Simulation summary

We ran HSE06 on r2SCAN geometries on a Zn atom (bonded to 4 O; 3.40 Å from the defect) at an O vacancy holding one H (charge -1; as H on metal; the missing O was bonded to 3 In and 1 Ga; nearest metals In at 2.2 Å, In at 2.6 Å, Ga at 2.7 Å, In at 2.8 Å and In at 3.3 Å) in amorphous In-Ga-Zn oxide (In:Ga:Zn = 5:1:6) (remark: such values missed their lab check; a learned potential made the glass; it may ionize in a larger cell; metals trap two of the electrons, and in HSE06 such forms are almost never as stable as charge +1) and found that its zinc-67 quadrupolar coupling C_Q is -23.8 MHz.